Computed values

crystal & space group & functional & remark & formation energy referenced to the Cm phases of V$_2$MoO$_8$ and Nb$_2$MoO$_8$ [meV atom⁻¹] \\
\hline
monoclinic NbVMoO$_8$ & Cm & MACE-MPA-0 (machine-learned potential) & doubtful: the cell and its end members may not have kept one structure & 10.72 \\